{"formula": "C₂H₆N₄S₂ (2,5-dithiobiurea)", "sg": "C2/c, No. 15", "xc": "r2SCAN+rVV10", "magnetization M [μB/atom]": 0.00}
{"formula": "Hf₂BBi", "sg": "P6₃/mmc, No. 194", "xc": "r2SCAN+rVV10", "magnetization M [μB/atom]": 0.00}